First-principles data

With CCSD(T)//ωB97X-D3(BJ), we obtain for gaseous BMe2(dmp) (name: (3-dimethylaminopropyl)dimethylborane) (remark: not checked against measurements) a VIE of 9.18 eV and an adiabatic ionisation energy of 7.90 eV.
Calculations on InGaZnO4 in the R3m structure with 11.1% Re occupancy of the Zn positions (dopant density 1.4×10²¹ cm⁻³) (crystal with Ga and Zn in separate layers, periodic array of neutral dopants, at the undoped r2SCAN lattice, site symmetry 1, no spin-orbit coupling) with r2SCAN (remark: not checked against measurements; another form is close in energy, and other methods may prefer it) yield a computed mean energy of the lowest majority-spin Re d level in the gap above the valence band edge of 1.09 eV, a computed bottom of the lowest majority-spin Re d level in the gap (above the valence band edge) of 1.07 eV, a computed upper edge of the lowest majority-spin Re d impurity band in the gap above the valence band edge of 1.10 eV, a percentage occupation of the lowest majority-spin Re d-derived level in the band gap of 100 % and a share on Re of the lowest majority-spin Re d level in the gap of 70 %.